DFT results

Compound & Space group & System & Method & Remark & Result \\
\hline
CaLa2YRu & P4/mmm & on the lattice of SrLa2YRu & PBEsol & - & density of states within about 0.2 eV of the Fermi level 1.081 states/eV per atom; Drude plasma energy (mean over directions) 3.170 eV; Drude plasma energy (in the basal plane) 3.184 eV; Drude plasma energy (along c) 3.142 eV; resistivity times mean free path, ρλ (mean over directions) 18.70 10⁻¹⁶ Ω m²; resistivity times mean free path, ρλ (in the basal plane) 19.29 10⁻¹⁶ Ω m² \\
ordered Ge$_{0.5}$Si$_{3.5}$C & R3m & -2% biaxial strain in the (0001) plane & PBEsol & - & density of states within about 0.2 eV of the Fermi level 0.161 states/eV per atom; energy relative to the unstrained cell 7.048 meV/atom; mean in-plane stress, positive in tension -3.444 GPa \\
CuRuCaSi$_2$ & I$\bar{4}$m2 & - & r2SCAN & - & density of states within about 0.2 eV of the Fermi level 0.517 states/eV per atom; Drude plasma energy (mean over directions) 4.267 eV; Drude plasma energy (in the basal plane) 4.532 eV; Drude plasma energy (along c) 3.679 eV; resistivity times mean free path, ρλ (mean over directions) 13.22 10⁻¹⁶ Ω m²; resistivity times mean free path, ρλ (in the basal plane) 11.47 10⁻¹⁶ Ω m² \\
Ni$_2$LaZnAs$_2$ & P$\bar{3}$m1 & - & r2SCAN+rVV10 & - & density of states within about 0.2 eV of the Fermi level 0.593 states/eV per atom \\
ZnNb & P4/mmm & - & HSE06 & - & density of states within about 0.2 eV of the Fermi level 0.345 states/eV per atom; mean Fermi velocity 7.760 10⁵ m/s; shear modulus (Hill average) 76.09 GPa; Young's modulus (Hill average) 195.5 GPa; elastic constant C11 269.2 GPa; elastic constant C12 86.54 GPa \\
ZnRu$_2$V & Fm$\bar{3}$m & at 10 GPa & PBEsol & - & density of states within about 0.2 eV of the Fermi level 0.902 states/eV per atom; mean Fermi velocity 3.286 10⁵ m/s \\
B1 HfN & - & +2.4% uniaxial strain along [111] & PBEsol+SOC & - & density of states within about 0.2 eV of the Fermi level 0.296 states/eV per atom; mean Fermi velocity 10.74 10⁵ m/s; energy relative to the unstrained cell 6.562 meV/atom; uniaxial stress, positive in tension 7.556 GPa \\
SnPdTe$_4$ & C2/m & - & LDA (VWN) & - & density of states within about 0.2 eV of the Fermi level 0.301 states/eV per atom \\
In$_3$Sc & I4/mmm & - & r2SCAN & - & density of states within about 0.2 eV of the Fermi level 0.522 states/eV per atom; mean Fermi velocity 7.276 10⁵ m/s; Drude plasma energy (mean over directions) 5.892 eV; Drude plasma energy (in the basal plane) 5.708 eV; Drude plasma energy (along c) 6.245 eV; resistivity times mean free path, ρλ (mean over directions) 11.01 10⁻¹⁶ Ω m² \\
Pb2Fe2OS2F2 & I4/mmm & -1% biaxial strain in the (001) plane & r2SCAN & doubtful: the run may have ended in a false, metastable or unconverged electronic or spin state & density of states within about 0.2 eV of the Fermi level 0.225 states/eV per atom; spin polarisation near the Fermi level -99.63 % \\
HfSe & P6$_3$/mmc & - & MS-PBEl & - & density of states within about 0.2 eV of the Fermi level 0.265 states/eV per atom; mean Fermi velocity 5.328 10⁵ m/s; energy relative to the P-6m2 structure 101.4 meV/atom \\
VRh3 & Pm-3m & +2.4% uniaxial strain along [001] & LDA & - & density of states within about 0.2 eV of the Fermi level 0.604 states/eV per atom; mean Fermi velocity 4.843 10⁵ m/s; energy relative to the unstrained cell 8.059 meV/atom; uniaxial stress, positive in tension 8.089 GPa \\
ordered In$_{1.5}$Ga$_{0.5}$NAs & P3m1 & - & r2SCAN & - & density of states within about 0.2 eV of the Fermi level 0.090 states/eV per atom \\
Zr2HfN & Immm & - & r2SCAN & - & density of states within about 0.2 eV of the Fermi level 0.470 states/eV per atom; mean Fermi velocity 4.114 10⁵ m/s; Drude plasma energy (mean over directions) 3.735 eV; resistivity times mean free path, ρλ (mean over directions) 16.86 10⁻¹⁶ Ω m² \\
Ga$_3$PdSr$_2$ & P$\bar{6}$m2 & - & PBEsol & - & density of states within about 0.2 eV of the Fermi level 0.625 states/eV per atom; shear modulus (Hill average) 25.52 GPa; Young's modulus (Hill average) 65.32 GPa; elastic constant C11 108.0 GPa; elastic constant C12 45.48 GPa; elastic constant C13 34.02 GPa \\
B2 ZrRh & - & - & HSE06 & - & density of states within about 0.2 eV of the Fermi level 0.745 states/eV per atom; mean Fermi velocity 6.564 10⁵ m/s \\
Cu$_4$PtLa & P$\bar{6}$m2 & - & HSE06 & - & density of states within about 0.2 eV of the Fermi level 0.368 states/eV per atom \\
TaBa$_2$O$_4$ & I4/mmm & at 2 GPa & r2SCAN+D3(BJ) & - & density of states within about 0.2 eV of the Fermi level 0.292 states/eV per atom \\
HfAuZn2 & F-43m & - & optB86b-vdW & - & density of states within about 0.2 eV of the Fermi level 0.341 states/eV per atom; mean Fermi velocity 6.937 10⁵ m/s \\
AlCuMo$_3$Nb$_3$ & Pmm2 & - & LDA & - & density of states within about 0.2 eV of the Fermi level 1.112 states/eV per atom \\
RaRbF$_6$ & Pm$\bar{3}$ & +1% uniaxial strain along [001] & PBEsol & - & density of states within about 0.2 eV of the Fermi level 1.392 states/eV per atom; energy relative to the unstrained cell 0.209 meV/atom; uniaxial stress, positive in tension 0.298 GPa \\
CoFe$_2$Ge & P4/mmm & - & r2SCAN & - & density of states within about 0.2 eV of the Fermi level 0.633 states/eV per atom; mean Fermi velocity 4.284 10⁵ m/s; spin polarisation near the Fermi level -45.94 %; largest spin moment on one atom 2.899 μB \\
Nb$_2$PdS$_4$Se$_2$ & C2/m & -0.5% uniaxial strain along [010] & HSE12s & - & density of states within about 0.2 eV of the Fermi level 0.144 states/eV per atom \\
CuAgO$_2$ & Pmmm & - & WC & - & density of states within about 0.2 eV of the Fermi level 0.494 states/eV per atom; mean Fermi velocity 3.286 10⁵ m/s \\
RuNbK$_2$O$_6$ & P4/mmm & - & revTPSS & - & density of states within about 0.2 eV of the Fermi level 0.381 states/eV per atom; spin polarisation near the Fermi level 12.05 %; largest spin moment on one atom 0.653 μB \\
Ca3Ag2Al & P4/mmm & - & r2SCAN & - & density of states within about 0.2 eV of the Fermi level 0.621 states/eV per atom; Drude plasma energy (mean over directions) 5.319 eV; Drude plasma energy (in the basal plane) 5.685 eV; Drude plasma energy (along c) 4.497 eV; resistivity times mean free path, ρλ (mean over directions) 13.39 10⁻¹⁶ Ω m²; resistivity times mean free path, ρλ (in the basal plane) 11.64 10⁻¹⁶ Ω m² \\
MgRhCu2 & I-4m2 & - & LDA+SOC & - & density of states within about 0.2 eV of the Fermi level 0.474 states/eV per atom; mean Fermi velocity 4.894 10⁵ m/s \\
Ti3C2N & I4/mmm & - & WC & - & density of states within about 0.2 eV of the Fermi level 0.271 states/eV per atom \\
Cu$_2$Ni & I4/mmm & - & optB88-vdW & - & density of states within about 0.2 eV of the Fermi level 0.666 states/eV per atom; mean Fermi velocity 4.460 10⁵ m/s \\
Al$_3$Ru$_2$Ni & P$\bar{3}$m1 & - & HSE06 & - & density of states within about 0.2 eV of the Fermi level 0.184 states/eV per atom \\
ZrSc$_2$Zn & P4/mmm & - & SOGGA & - & density of states within about 0.2 eV of the Fermi level 1.048 states/eV per atom; mean Fermi velocity 2.256 10⁵ m/s \\
MoSi2-type Au2Al & I4/mmm & +1.6% uniaxial strain along [110], other dimensions held & r2SCAN+D3(BJ)-ATM & - & density of states within about 0.2 eV of the Fermi level 0.229 states/eV per atom; mean Fermi velocity 12.21 10⁵ m/s; energy relative to the unstrained cell 2.540 meV/atom; uniaxial stress, positive in tension 3.012 GPa \\